First-principles data

When Al₃PO₇ (R3m) is calculated with vdW-DF-C09, the calculated largest spacing between adjacent energy levels near the Fermi level is 5.185 eV and the calculated E_gap (HOMO-LUMO) is 5.185 eV.